{"compound": "cobalt monosilicide", "space_group": "P2_13", "system": "substitutional Nb on the Si site (Nb_Si)", "method": "PBEsol + defect scattering theory", "remark": "not checked against measurements; only the initial slope, as a whole at.% may add far less; may not be converged with the cell's size", "Δρ0/c in the dilute limit [μΩ cm per at.%]": 80.4}
{"compound": "adatom of oxygen on the IrSi(011) surface terminated by silicon atoms", "system": "axes b < a < c, 1.3 O atoms/nm², most stable site", "method": "rev-vdW-DF2", "height h of O above the top atoms of the bare surface [Å]": 1.08, "nearest-neighbor O–Si distance [Å]": 1.63, "q_Bader(O) [e]": -1.23}
{"compound": "gas-phase reaction Al(CH3)ClI → Al(CH3)Cl + I", "method": "a collision-limit estimate on CCSD(T)//PBE0-D3(BJ) with Lindemann falloff", "remark": "not checked against measurements", "log k upper limit (base 10, k in s⁻¹) at 300 °C and 100 Pa N2": -15.7}
{"compound": "EtSH adsorbed on bare CoSi2(111), ending in a Si-Co-Si trilayer", "system": "coverage 0.91 per nm², intact", "method": "vdW-DF2", "remark": "not checked against measurements", "E_ads (negative for stable adsorption) [eV]": -0.41}
{"compound": "interstitial F in amorphous InGaZnO4 (cooled at 3 K/ps)", "system": "at a site where it rests at charge -1 as a fluoride ion, with F bonded to Zn at 2.05 Å, Zn at 2.20 Å, In at 2.31 Å, In at 2.51 Å, Fermi level at the conduction band minimum, against ½F2", "method": "r²SCAN", "remark": "a learned potential made the glass; not checked against measurements; one site in one model; includes a lasting rearrangement of the glass", "defect formation energy E^f[X^q] for q = -1 [eV]": -2.91}
{"compound": "CH2NH adsorbate on the Hf/N-terminated HfN(100) facet", "method": "detailed balance with unit sticking on optB88-vdW//rev-vdW-DF2", "remark": "the same calculation in rev-vdW-DF2 missed its lab check on binding energies", "desorption rate constant at 200 °C, log10(k/s⁻¹)": -5.5, "desorption rate constant at 300 °C, log10(k/s⁻¹)": -1.6, "desorption rate constant at 400 °C, log10(k/s⁻¹)": 1.1}
{"compound": "gaseous C4F10⁻", "system": "doublet, much stretched, anion of: decafluorobutane", "method": "ωB97X-D3(BJ)", "shortest carbon–fluorine distance [Å]": 1.328, "shortest C-C distance [Å]": 1.485}
{"compound": "dried amorphous SiO2 surface with strained, exposed Si and a free OH density of 1.4 nm⁻²", "system": "C atom (in C2H6N; bonded to 3 H and N; one of 2 alike) of reacted Ta(NMe2)5 (split into C8H24N4Ta (on O) and C2H6N (on Si)), coverage 0.69 per nm²", "method": "HSE06 ΔSCF on r²SCAN+rVV10 geometries", "remark": "not checked against measurements; one small patch, and a learned potential made the glass; the surface is metastable, as it has a lower form; other products may be lower", "core-level C 1s binding-energy shift (relative to C bonded to 3 H and N in gaseous Ta(NMe2)5) [eV]": 1.03}
{"compound": "Al", "space_group": "Fm-3m", "system": "Mn-N pair (Mn on Al's site and interstitial N), 108-site supercell, 4.33 Å apart, sharing 1 host neighbour, N beside 4 Al", "method": "r²SCAN", "remark": "not checked against measurements; may not be converged with the k-mesh", "pair binding energy (positive when binding is favorable) [eV]": 0.057}
{"compound": "BaTiO3 crystallized in a perovskite lattice", "system": "(110) film clamped to the lattice of SrRuO3, space group Amm2, pseudocubic axes a ≤ b, single domain at 0 K and fixed strain", "method": "GGA-PBEsol", "remark": "the same calculation in r2SCAN+rVV10 missed its lab check; the cell is polar, so this may be a frozen ferroelectric's response", "mean static relative permittivity": 87.4, "total (electronic + ionic) out-of-plane dielectric constant": 41.1, "static κ along the a axis": 46.5, "static dielectric tensor component εbb": 46.7, "static dielectric tensor component εcc": 169}
{"compound": "CH3 on a β-Si3N4(0001) substrate with NH2 and NH areal densities of 6.0 and 6.0 nm⁻², respectively", "system": "coverage 0.67 per nm², intact", "method": "r²SCAN+rVV10", "closest nonbonded contact between adsorbate H and surface N [Å]": 2.75, "largest Δr(C–H) upon adsorption [Å]": 0.002}
{"compound": "hydroxyl-covered (0001) face of alpha-Al2O3 bearing 15.3 bridged OH groups per square nanometre", "system": "surface O atom (bonded to 2 Al, and to Si of the adsorbate; 0.1 Å above the adsorbate-free surface's top heavy atom; one of 2 alike) beside the adsorbed product of the step O-H* + O-SiHCl2* → (O)2SiHCl* + HCl (earlier: SiHCl3 binds at O-H and loses Cl as HCl), coverage 0.73 per nm²", "method": "r²SCAN ΔSCF on r²SCAN+rVV10 geometries", "remark": "its lab check passed, but had no case like this; the product may have lower forms", "O 1s core-electron binding energy (CEBE) from the adsorbate-free substrate's vacuum level on a scale anchored to one measured line [eV]": 535.00, "O 1s binding energy shift relative to the substrate peak [eV]": 0.76, "O 1s XPS shift due to initial-state effects, measured from the substrate's own peak [eV]": 0.41, "O 1s XPS shift due to final-state effects, measured from the substrate's own peak [eV]": 0.35}
{"compound": "zircon-type ZrSiO4", "system": "substitutional F on the O site (F_O)", "method": "r²SCAN with HSE06 band edges + a polaron self-interaction correction", "remark": "a charge may not be stable; the host's gap may be too narrow; the carriers probably lie mostly on the host's atoms; this method missed its lab check", "(+/0) charge transition level above the VBM [eV]": 5.28, "(+/0) charge transition level below the CBM [eV]": 1.17}
{"compound": "a-HfO2 (6.7 OH/nm²)", "system": "reaction O-H* + Hf(NMe2)4 → O-Hf(NMe2)3* + HNMe2 (Hf(NMe2)4 = tetrakis(dimethylamido)hafnium) at a full inhibitor layer of butanethiol (bound by BuSH + OH* → C4H9S* + H2O; 3.3 per nm²), less one molecule per cell,, 1.19 nm² cell, gas at 10 Pa", "method": "transition-state theory on HSE06-D3(BJ)//r²SCAN+rVV10", "remark": "not checked against measurements; an unconfirmed saddle; one patch of a glass that a learned potential made; with estimated vibrations", "log10 of the rate constant of the reverse reaction in s⁻¹ at 250 °C": 8.3, "log10 of the reaction probability per impingement at T = 250 °C": -0.2}
{"compound": "cubic yttrium oxide", "space_group": "Ia-3", "system": "interstitial H (H_i)", "method": "HSE", "remark": "a lower state may be missing; the host's gap may be too narrow", "(+/−) charge transition level above the VBM [eV]": 3.49, "(+/−) charge transition level below the CBM [eV]": 2.17}
{"compound": "4H-silicon carbide", "system": "interstitial Ta (Ta_i), net spin 0 μB at charge +1 and 1 μB at charge 0", "method": "r²SCAN", "remark": "a lower electronic state was found; such values missed their lab check", "free-to-bound emission linewidth at 0 K (hole capture in charge state 0) [eV]": 0.30}
{"compound": "the reaction Al(CH2CHCH2)(N(CH3)2)2* → Al(N(CH3)2)2* + CH2CHCH2* on Al/Rh-terminated RhAl(110)", "method": "RPBE//rev-vdW-DF2", "remark": "this method puts whole depositions too far uphill", "ΔE of reaction with adsorbates at infinite separation [eV]": -0.50}
{"compound": "bare Cu(111) slab", "system": "reaction BuCHCH2 → C6H11* + H* (by C-H scission; BuCHCH2 = 1-hexene), 0.88 nm² cell, gas at 10 Pa", "method": "transition-state theory on r²SCAN+rVV10", "remark": "this method missed its lab check on sticking probabilities; assumes that the H is carried off", "log10(net TOF / s⁻¹) at 150 °C, without competing reactions": 1.4, "log10(net TOF / s⁻¹) at 250 °C, without competing reactions": 1.0, "log10(net TOF / s⁻¹) at 350 °C, without competing reactions": 0.8, "log10(net TOF / s⁻¹) at 450 °C, without competing reactions": 0.6}
{"compound": "a-HfO2 between two Ti3AlC(001) contacts", "system": "Hf atom (bonded to 5 O at 1.96 to 2.15 Å; 5.4 Å into the amorphous HfO2 from the electrode's outer plane) in a stack", "method": "r²SCAN", "remark": "one small model of the interface; the stack's own moments are left out", "Bader charge on Hf in the ground state [e]": 2.63}
{"compound": "aqueous cleavage of the Si-O bond of Si(CH3)2(CH2OC(O)(C(CH3)(=CH2)))-OCH3 by acid hydrolysis with H3O⁺", "system": "3 further explicit waters, etchant at 1 mol/L, associative path", "method": "r²SCAN-D4/SMD//B3LYP-D4", "remark": "this method missed its lab check; the change with temperature is unreliable", "lg(k/s⁻¹) per bond from Eyring theory at 80 °C and c(etchant) = 1 mol/L": 2.7, "lg(k/s⁻¹) per bond from Eyring theory at 160 °C and c(etchant) = 1 mol/L": 2.6}
{"compound": "(110) surface of molybdenum with a 2×1 superstructure of oxygen in threefold hollows at half-monolayer coverage", "system": "C atom (bonded to 3 H and C) of intact adsorbed BuNH2, coverage 0.89 per nm²", "method": "RPBE ΔSCF on r²SCAN+rVV10 geometries", "remark": "its lab check passed, but had no case like this; the hole is probably overscreened in this small cell", "BE(C 1s) relative to the Fermi edge with single-line experimental calibration [eV]": 284.83}
{"compound": "reaction Cu(dmap)* → Cu(CH3N(CH3)CH2CH(CH2)O)* + H* on Al-terminated θ-CuAl2(001)", "system": "dmap: 1-dimethylamino-2-propoxide", "method": "rev-vdW-DF2", "remark": "this method missed its lab check", "barrier height from the adsorbed reactant to the transition state [eV]": 1.61}
{"compound": "zinc-blende GeSi", "system": "substitutional Ga on the Si site (Ga_Si), ordered model, charge -1, no free-carrier scattering, 1e20 defects/cm³", "method": "r²SCAN + T-matrix and Boltzmann transport", "remark": "this method missed its lab check on dopants that give free carriers; the real, disordered material conducts heat much less well", "average phonon-defect scattering rate at 0.5 THz due to force-constant changes only [ns⁻¹]": 0.0014, "average phonon-defect scattering rate at 1 THz due to force-constant changes only [ns⁻¹]": 0.022, "average phonon-defect scattering rate at 1.5 THz due to force-constant changes only [ns⁻¹]": 0.13, "average phonon-defect scattering rate at 2 THz due to force-constant changes only [ns⁻¹]": 0.64, "average phonon-defect scattering rate at 3 THz due to force-constant changes only [ns⁻¹]": 18, "average phonon-defect scattering rate at 4 THz due to force-constant changes only [ns⁻¹]": 13}
{"compound": "the gas-phase ion-pair formation e⁻ + SbHBr → SbH⁺ + Br⁻ + e⁻", "method": "CCSD(T)//ωB97X-D3(BJ)", "remark": "not checked against measurements", "0 K thermochemical limit for the reaction [eV]": 7.89}
{"compound": "isolated slab with 5 metal-atom layers built from bulk P21/c ZrO2 in the (-111) orientation", "system": "with 4 H2O taken up on each face per 44 Å² cell", "method": "LDA on r²SCAN+rVV10 geometries", "remark": "not checked against measurements", "formation energy relative to monoclinic P21/c bulk and gas-phase H2O at 0 K [meV per cation]": -222.3}
{"compound": "amorphous InGaZnO_x (In/Ga/Zn molar ratio 5/1/3)", "system": "O atom (bonded to 3 In and 1 Zn at 1.95 to 2.24 Å), defect-free, quenched sample 3", "method": "r²SCAN", "remark": "such values missed their lab check; a learned potential made the glass", "C_Q (e²qQ/h) of ¹⁷O [MHz]": 3.65, "quadrupolar asymmetry parameter ηQ": 0.17}
{"compound": "pristine TiN(100)", "system": "reaction [C4H9S]* + Ru(tmm)(CO)3 → [C4H9S]Ru(tmm)(CO)2* + CO (Ru(tmm)(CO)3 = tricarbonyl(trimethylenemethane)ruthenium) at a full inhibitor layer of butanethiol (bound by BuSH → C4H9S* + ½ H2; 5.6 per nm²), less one molecule per cell,, 1.78 nm² cell", "method": "optB88-vdW//r²SCAN+rVV10", "remark": "not checked against measurements; from a constrained structure, not a true saddle; the reference layer relaxed to a lower form", "transition-state energy referenced to the reactants at infinite separation [eV]": 2.69, "activation energy Ea referenced to the adsorbed state [eV]": 3.29}
{"compound": "Si substituting for Ti at the coincidence interface of C54 TiSi2(001) with Ru(0001)", "system": "one antisite atom per 0.79 nm², matched at 1:3 surface cells, rotated by 29.9°, Ru strained by 2% and 1.4%, with a the shortest axis and c the longest", "method": "r²SCAN", "remark": "not checked against measurements; an idealized interface, with no sites tried inside the Ru; the conductor would break within itself first", "free-surface segregation energy from a substitutional site in bulk TiSi2 (negative if bound) (antisite atom on the Ru fracture surface) [eV]": -4.35}
{"compound": "bare Ru(0001)", "system": "reaction [C6H17N2Si]* + HfCl4 → Cl* + [C6H17N2Si]HfCl3* at a full inhibitor layer of bis(dimethylamino)dimethylsilane (bound by SiMe2(NMe2)2 → SiC6H17N2* + ½ H2; 1.9 per nm²), 1.57 nm² cell", "method": "r²SCAN+rVV10", "remark": "not checked against measurements; from a constrained structure, not a true saddle; the constraint may raise the top", "transition-state energy referenced to the reactants at infinite separation [eV]": 0.24, "activation energy Ea referenced to the adsorbed state [eV]": 1.10}
{"compound": "Y2Ni3Si5", "space_group": "Ibam", "system": "r2SCAN structure, axes c < a < b", "method": "r²SCAN", "ρλ along the a axis at constant λ [×10⁻¹⁶ Ω m²]": 35.7, "product of bulk resistivity and electron mean free path for current along b, with constant mean free path [×10⁻¹⁶ Ω m²]": 22.0, "ρ₀λ product along c (constant mean free path approximation) [×10⁻¹⁶ Ω m²]": 19.3, "resistivity times electron mean free path (same λ for all states, from the directional mean of the conductivity) [×10⁻¹⁶ Ω m²]": 23.9}
{"compound": "silicon", "system": "substitutional Co impurity (Co_Si), neutral, 1 unpaired electron, 1e20 defects/cm³", "method": "PBEsol (partly with r²SCAN force constants) + T-matrix and Boltzmann transport", "remark": "the same calculation in r2SCAN missed its lab check; leaves out scattering by the defect's spin or reorientation; rough, as its electronic state depends on the k-points", "kL (T = 300 K, boundary scattering length 20 nm) [W/m·K]": 10.8, "kL (T = 300 K, boundary scattering length 100 nm) [W/m·K]": 18.7, "kL (T = 300 K, boundary scattering length 1000 nm) [W/m·K]": 25.5}
{"compound": "adsorbed HBr on clean InP(110)", "system": "coverage 0.68 per nm², intact", "method": "r²SCAN+rVV10", "remark": "this method missed its lab check; at best metastable, as a reacted form is lower in r2SCAN+rVV10", "E_ads (negative for stable adsorption) [eV]": -0.43}